Computed values

RPBE run on osmium silicide OsSi (#221), O substituting for Os in an off-center position (remark: not checked against measurements) finished: formation energy relative to the most stable O site in the extreme Os-rich limit, where a native defect has zero formation energy = 0.19 eV